| formula | case | method | smallest Ti–O_carboxyl WBI | largest Wiberg bond index between Ti and a carboxyl O of the ligand | Ti–oxo Wiberg bond index | lowest Ti–OH Wiberg bond index | highest WBI among the Ti–OH bonds |
|---|---|---|---|---|---|---|---|
| [TiO(C₂O₄)(OH)₂]²⁻(aq) | distorted square pyramidal, singlet, ligand bound by 2 carboxyl O; ligand, in any protonation state: oxalate | ωB97M-V/SMD//B3LYP-D4 with no outer waters | 0.36 | 0.37 | 1.77 | 0.71 | 0.77 |